With r2SCAN-L, we obtain for Al2CS in R-3m (element: Al) a mean shielding of ²⁷Al of 489 ppm and a spread of ²⁷Al's shielding between its sites of 26 ppm.